the reaction BH2OH* → BHOH* + H* on Mo(110) by harmonic transition-state theory on RPBE//rev-vdW-DF2 -> log10 of the forward rate constant in s⁻¹ (200 °C) 12.3, log10 of the forward rate constant in s⁻¹ (300 °C) 12.5, log10 of the forward rate constant in s⁻¹ (400 °C) 12.6, log10 of the backward rate constant in s⁻¹ (300 °C, per site at unit coverages) 9.0, log10 of the reaction probability per collision from the gas (300 °C) 0.0
CH3N(CH2)CHC(CH2)O(ads) → CH2N(CH2)CHC(CH2)O(ads) + H(ads) on the Cu(111) surface by harmonic transition-state theory on rev-vdW-DF2 (remark: this method missed its lab check on barriers) -> log10 of the forward rate constant in s⁻¹ (200 °C) 3.0, log10 of the forward rate constant in s⁻¹ (300 °C) 4.6, log10 of the forward rate constant in s⁻¹ (400 °C) 5.8, log10 of the backward rate constant in s⁻¹ (300 °C, per site at unit coverages) 9.5
CH3CH2OH* → CH3CH2O* + H* on ethylbenzene-precovered Ru(0001) (1.3 molecules/nm²), 1.59 nm² cell, PhEt: ethylbenzene by harmonic transition-state theory on RPBE//rev-vdW-DF2 (remark: the reactant is unbound in this method, so this means little) -> log10 of the forward rate constant in s⁻¹ (200 °C) 5.8, log10 of the forward rate constant in s⁻¹ (300 °C) 7.1, log10 of the forward rate constant in s⁻¹ (400 °C) 8.0
the reaction SiH2Cl* → SiH2* + Cl* on Si-terminated CoSi2(111) by harmonic transition-state theory on optB88-vdW//rev-vdW-DF2 (remark: the same calculation in rev-vdW-DF2 missed its lab check on barriers) -> log10 of the forward rate constant in s⁻¹ (200 °C) 9.6, log10 of the forward rate constant in s⁻¹ (300 °C) 10.1, log10 of the forward rate constant in s⁻¹ (400 °C) 10.4, log10 of the backward rate constant in s⁻¹ (300 °C, per site at unit coverages) 10.8
reaction Rh(chd)* → Rh(cyclo[CH2CHCHCHCHCH])* + H* on Rh(211), chd: 1,3-cyclohexadiene by harmonic transition-state theory on RPBE//rev-vdW-DF2 -> log10 of the forward rate constant in s⁻¹ (200 °C) 9.6, log10 of the forward rate constant in s⁻¹ (300 °C) 10.2, log10 of the forward rate constant in s⁻¹ (400 °C) 10.6, log10 of the backward rate constant in s⁻¹ (300 °C, per site at unit coverages) 6.8
the reaction chain-C6* → 2 CCC* on Al-terminated RuAl(100), chain-C6: a chain of bare carbon atoms by harmonic transition-state theory on r2SCAN+rVV10//rev-vdW-DF2 (remark: the same calculation in rev-vdW-DF2 missed its lab check on barriers) -> log10 of the forward rate constant in s⁻¹ (200 °C) -4.6, log10 of the forward rate constant in s⁻¹ (300 °C) -1.8, log10 of the forward rate constant in s⁻¹ (400 °C) 0.2, log10 of the backward rate constant in s⁻¹ (300 °C, per site at unit coverages) 10.6
the reaction cyclo[CH(SiCl2)CHCHCHCH]* → cyclo[CH(SiCl)CHCHCHCH]* + Cl* on Si-terminated hexagonal MoSi2(10-11) by harmonic transition-state theory on r2SCAN+rVV10//rev-vdW-DF2 (remark: the same calculation in rev-vdW-DF2 missed its lab check on barriers) -> log10 of the forward rate constant in s⁻¹ (200 °C) 11.0, log10 of the forward rate constant in s⁻¹ (300 °C) 11.2, log10 of the forward rate constant in s⁻¹ (400 °C) 11.5, log10 of the backward rate constant in s⁻¹ (300 °C, per site at unit coverages) 7.1
reaction MoO2Cl2* + SiH3* → MoO2Cl* + SiH3Cl* on the Si-terminated Mo3Si(110) surface by harmonic transition-state theory on rev-vdW-DF2 (remark: this method missed its lab check on barriers) -> log10 of the forward rate constant in s⁻¹ (200 °C, per site at unit coverages) 3.0, log10 of the forward rate constant in s⁻¹ (300 °C, per site at unit coverages) 4.7, log10 of the forward rate constant in s⁻¹ (400 °C, per site at unit coverages) 5.9, log10 of the backward rate constant in s⁻¹ (300 °C, per site at unit coverages) 2.6